Si, oxygen at an interstitial site neighboring nitrogen at an interstitial site, charge 0, spin 1/2, about Cs symmetry, nucleus: Si with 1 N at 1.72 Å and 2 Si at 2.29 Å, with the most spin
functional: DD-PBE0 on HSE06 geometries
remark: this charge is never the stable one
local spin population from Voronoi analysis: 0.386 electrons